Calculated properties

| Compound | Symmetry | Functional | G [GPa] | Young's modulus (Y) [GPa] |
|---|---|---|---|---|
| As5TeY6 | C2/m, no. 12 | r²SCAN | 55 | 134 |
| CsSe4 | Pbcm, no. 57 | r2SCAN+rVV10 | 6 | 16 |
| B2HfNi2 | I4/mmm, no. 139 | r²SCAN | 158 | 392 |
| Hg2S3Zn | Cmc21, no. 36 | r²SCAN | 20 | 55 |
| Se4SnSrZn | Ama2, no. 40 | r2SCAN+rVV10 | 20 | 50 |
| NaReO4 | I41/a | r²SCAN | 16 | 41 |
| MnIr3 | P63/mmc | r²SCAN | 132 | 342 |
| Cu3O4Si | Cmme, no. 67 | r2SCAN+U | 30 | 82 |